With HSE06+D3, we obtain for MgGeO$_{3}$ in P2$_{1}$/m ((001) plane strained biaxially by +2.4%) a longest distance from O to its first shell of neighbours of 1.789 Å and a strain normal to the (001) plane of -2.327 %.
Calculations on N$_{2}$O in Pnma (1 GPa) with HSE06+D3 yield a longest distance from O to its first shell of neighbours of 1.187 Å and a change in volume of -10.30 %.
Calculations on alpha-PbO2-type SnO$_{2}$ in Pbcn ((001) plane strained biaxially by +2.4%) with DFT-r2SCAN yield a longest distance from O to its first shell of neighbours of 2.146 Å and a strain normal to the (001) plane of -1.955 %.
Calculations on Ba$_{3}$SiO in Imma (6 GPa) with DFT-r2SCAN yield a longest distance from O to its first shell of neighbours of 2.641 Å and a change in volume of -10.83 %.
With DFT-r2SCAN, we obtain for SnHfO$_{4}$ in Cmmm ((100) plane strained biaxially by -2.25%, remaining dimensions unchanged) (remark: doubtful: two programs disagree under PBEsol) a longest distance from O to its first shell of neighbours of 2.053 Å.
Calculations on La$_{4}$Se$_{3}$O$_{4}$ in Amm2 with DFT-r2SCAN yield a longest distance from O to its first shell of neighbours of 2.431 Å.
Calculations on Nb$_{2}$CaO$_{6}$ in C2/m ((001) plane strained biaxially by +0.5%) with DFT-r2SCAN yield a longest distance from O to its first shell of neighbours of 2.231 Å and a strain normal to the (001) plane of -0.491 %.
With DFT-r2SCAN, we obtain for V$_{2}$SrO$_{6}$ in C2/m (2 GPa) a longest distance from O to its first shell of neighbours of 2.072 Å and a change in volume of -2.898 %.
Calculations on Ga$_{3}$AlCaO$_{7}$ in P1 with DFT-HSE06 yield a longest distance from O to its first shell of neighbours of 1.888 Å.
With r2SCAN+D3(BJ), we obtain for ordered NbOI$_{0.5}$Br$_{1.5}$ in P1 (uniaxial [010] strain of +1%) a longest distance from O to its first shell of neighbours of 2.061 Å and a mean transverse strain of -0.268 %.
Calculations on NbInO$_{4}$ in P2/c (2 GPa) with DFT-HSE06 yield a longest distance from O to its first shell of neighbours of 2.140 Å and a change in volume of -1.018 %.